crystal & space group & system & experiment & method & remark & result \\
\hline
CrAgO$_4$ & Cmcm, #63 & - & - & r²SCAN & has imaginary modes; may be too low, without LO-TO splitting & phonon cutoff frequency 887 cm⁻¹ \\
Ga$_4$B$_6$O$_{15}$ & R3, #146 & - & - & r²SCAN & - & average vibrational frequency of the gallium atoms 243 cm⁻¹; average vibrational frequency of the boron atoms 898 cm⁻¹; average vibrational frequency of the oxygen atoms 553 cm⁻¹ \\
AgLaOTe & P4/nmm, #129 & conduction-band electrons & - & r2SCAN+SOC & - & absolute Seebeck coefficient S(T = 300 K) at doping level N = 1e+18 cm⁻³ -664 uV/K; absolute Seebeck coefficient S(T = 300 K) at doping level N = 1e+19 cm⁻³ -466 uV/K; absolute Seebeck coefficient S(T = 300 K) at doping level N = 1e+20 cm⁻³ -269 uV/K; absolute Seebeck coefficient S(T = 300 K) at doping level N = 1e+21 cm⁻³ -99 uV/K \\
orthorhombic Ca2Si & Pnma & - & - & r²SCAN & - & effective LO phonon energy ħω_LO 31 meV \\
NiAl2GeO6 & R3 & at 300 K & - & r2SCAN+U & - & third-order anharmonic force in classically sampled thermal configurations as a percent of the harmonic force 11; Γ$_{4ph}$ as a percentage of Γ$_{total}$ for heat-carrying phonons 2; coherence contribution to lattice thermal conductivity in percent 2 \\
C15 Laves phase BaPd2 & Fd-3m & - & - & r²SCAN & - & electron–phonon coupling constant λ 0.13; proportion of the total e-ph coupling strength λ carried by the three lowest-lying branches 37 %; T$_c$ 0.00 K; anisotropic superconducting transition temperature 0.00 K; phonon-enhanced Sommerfeld coefficient 1.6 mJ/(K² mol of formula units); sum of the spin-up and spin-down DOS at the Fermi energy 0.20 per eV per atom \\
ReLiO$_2$F$_4$ & P$\bar{4}$2$_1$m, #113 & - & - & r2SCAN+rVV10 & - & volume per atom 11.8 Å³/atom \\
Ni$_2$SbTe$_2$ & P6$_3$/mmc, #194 & - & - & PBEsol+SOC & - & a-axis resistivity at 300 K 18 uOhm cm; c-axis resistivity at 300 K 34 uOhm cm \\
pyrochlore Pt$_2$Nd$_2$O$_7$ & - & - & - & r²SCAN & - & vibrational free energy at 50 K 66 meV atom⁻¹; vibrational free energy at 100 K 64 meV atom⁻¹; vibrational free energy at 200 K 55 meV atom⁻¹; vibrational free energy at 298 K 38 meV atom⁻¹; vibrational free energy at 600 K -50 meV atom⁻¹; vibrational free energy at 1000 K -221 meV atom⁻¹ \\
hexagonal WSi$_2$ & - & conduction-band electrons & - & r2SCAN+SOC & The undoped crystal's own electrons and holes change the coefficient by 10 μV/K or more up to 10¹⁹ per cm³ at 300 K, up to 10²⁰ at 600 K and up to 10²⁰ at 900 K, and the second set's often at heavier doping and lower temperature too. Those values, of which some even have their sign reversed, hang on the gap, and on giving electrons and holes the same relaxation time. HSE06 gives these bands a gap of 0.41 eV & absolute Seebeck coefficient S(T = 600 K) at doping level N = 1e+18 cm⁻³ -15 uV/K; absolute Seebeck coefficient S(T = 600 K) at doping level N = 1e+19 cm⁻³ -58 uV/K; absolute Seebeck coefficient S(T = 600 K) at doping level N = 1e+20 cm⁻³ -189 uV/K; absolute Seebeck coefficient S(T = 600 K) at doping level N = 1e+21 cm⁻³ -117 uV/K \\
CaTi$_4$As$_6$O$_{24}$ & R$\bar{3}$, #148 & at 300 kelvin & - & r²SCAN & - & phonon frequency below which 50% of the heat is carried for a grain size of 100 nm 76 cm⁻¹; phonon frequency below which 90% of the heat is carried for a grain size of 100 nm 286 cm⁻¹ \\
GdFeO3 & Pnma & at 600 K & - & r2SCAN+U & - & phonon thermal conductivity along the a axis 2.8 W/(m·K); lattice contribution to the b-axis thermal conductivity 3.0 W/(m·K); lattice thermal conductivity along the c axis 3.1 W/(m·K) \\
Ba4InIrO8 & Cmmm & - & - & r²SCAN & - & u$_{rms}$(Ba) along a at 298 K 0.088 angstrom; Ba rms displacement from equilibrium along b, ⟨u_b²⟩^(1/2), at 298 K 0.074 angstrom; root mean square atomic displacement (Ba, ∥ c, 298 K) 0.089 angstrom; u$_{rms}$(In) along a at 298 K 0.063 angstrom; In rms displacement from equilibrium along b, ⟨u_b²⟩^(1/2), at 298 K 0.067 angstrom; root mean square atomic displacement (In, ∥ c, 298 K) 0.063 angstrom \\
C$_3$H$_4$KN$_7$O & P2$_1$, #4 & - & - & r2SCAN+rVV10 & - & average vibrational frequency of the potassium atoms 129 cm⁻¹; average vibrational frequency of the carbon atoms 935 cm⁻¹; average vibrational frequency of the oxygen atoms 341 cm⁻¹; average vibrational frequency of the nitrogen atoms 718 cm⁻¹; average vibrational frequency of the hydrogen atoms 1684 cm⁻¹ \\
WSe$_2$ & P$\bar{6}$m2, #187 & - & WSe2 (P63/mmc): static permittivity 16 (in the basal plane) & r2SCAN and r2SCAN+rVV10 & - & low-frequency dielectric constant 10.3 \\
RhAsS & Pca2$_1$, #29 & - & - & r²SCAN & - & phonon cutoff frequency 391 cm⁻¹; ⟨ω$_{ph}$⟩ 250 cm⁻¹; equivalent Debye temperature for the first phonon frequency moment 479 K; widest phononic band gap 23 cm⁻¹; zero-point energy (ZPE) 46.4 meV atom⁻¹; gravimetric heat capacity at constant volume (298 K) 0.313 kJ/(kg K) \\
Re$_2$O$_{13}$S$_2$ & Pba2, #32 & - & - & r2SCAN+rVV10 and r2SCAN & - & maximum thickness-shear electromechanical coupling coefficient k² 2.9 %; maximum effective transverse piezoelectric coefficient e$_{31}$,f 0.14 C m⁻²; max. energy harvesting FoM 0.33 GPa \\
Al$_2$Zn$_3$Se$_6$ & R3, #146 & - & - & r²SCAN & without LO-TO splitting & highest phonon wavenumber at q = 0 (without LO–TO splitting) 364 cm⁻¹ \\
Mn$_2$SrSb$_2$ & P$\bar{3}$m1, #164 & - & - & r2SCAN+rVV10 and HSE06 & - & maximum polar-mode LO frequency ω$_{LO}$ 220 cm⁻¹ \\
cubic Sn$_2$K$_2$O$_3$ & - & at 300 kelvin & - & r²SCAN & - & median phonon MFP for thermal transport 22 nm; median group speed of heat-conducting phonon modes 1.9 km/s; median lifetime of heat-carrying phonons 11 ps \\
Mg$_{14}$NiMnO$_{16}$ & P4/mmm & - & - & r2SCAN+U & - & average vibrational frequency of the magnesium atoms 345 cm⁻¹; average vibrational frequency of the nickel atoms 229 cm⁻¹; average vibrational frequency of the manganese atoms 227 cm⁻¹; average vibrational frequency of the oxygen atoms 441 cm⁻¹ \\
OsGe2 & C2/m & electrons & - & HSE06+SOC & - & absolute Seebeck coefficient S(T = 900 K) at doping level N = 1e+18 cm⁻³ 71 uV/K; absolute Seebeck coefficient S(T = 900 K) at doping level N = 1e+19 cm⁻³ 48 uV/K; absolute Seebeck coefficient S(T = 900 K) at doping level N = 1e+20 cm⁻³ -137 uV/K; absolute Seebeck coefficient S(T = 900 K) at doping level N = 1e+21 cm⁻³ -121 uV/K \\
Co2VO3(PO4) & Cm & - & - & r2SCAN+U and HSE06 & - & C$_{46}$ -4.6 GPa \\
CuSr$_2$O$_2$Cl & R$\bar{3}$m, #166 & - & - & r²SCAN & - & vibrational free energy at 50 K 42 meV atom⁻¹; vibrational free energy at 100 K 38 meV atom⁻¹; vibrational free energy at 200 K 21 meV atom⁻¹; vibrational free energy at 298 K -6 meV atom⁻¹; vibrational free energy at 600 K -130 meV atom⁻¹; vibrational free energy at 1000 K -352 meV atom⁻¹ \\